DFT results

Crystal  Symmetry  Method  States at the Fermi level [per eV per atom]
Pd3CaBa2Sb4  P-4m2, No. 115  r2SCAN+rVV10  0.42